r²SCAN+U shifted to the HSE06 gap run on tetragonal Rb₂KNi₂F₇ in I4/mmm, no. 139 finished: refractive index at long wavelengths = 1.51, electronic permittivity = 2.27, refractive index at 589 nm = 1.52, birefringence at long wavelengths = 0.002, birefringence at 589 nm = 0.002, Abbe number = 74